Simulation summary

- Ni$_{4}$TiGeO$_{8}$ (110) (No. 216): r²SCAN+U γ$_{surf}$ 1.74 J m-2
- Y-Co-Ni compound YCo$_{3}$Ni$_{2}$ (No. 191), (11-20) surface plane: r²SCAN γ$_{surf}$ 2.01 J m-2
- zirconium telluride (Zr$_{5}$Te$_{4}$) (No. 87), (110) surface plane: r²SCAN γ$_{surf}$ 0.49 J m-2
- YAs$_{3}$S$_{6}$ (3-1-21) (No. 148): r²SCAN+rVV10 (remark: perhaps lowered by a distortion) γ$_{surf}$ 0.27 J m-2